With r2SCAN meta-GGA, we obtain for interstitial F in IrAl in Pm-3m (most stable site, F next to 2 Al and 2 Ir) (remark: the real crystal is probably full of vacancies, unlike this ideal one) a F vibrational energy ħω (lowest of three modes, frozen host lattice) of 41 meV, an intermediate ħω of the three localized F modes in a rigid host lattice of 44 meV and an energy of the highest of the three local vibrational modes of F in a frozen host lattice of 62 meV.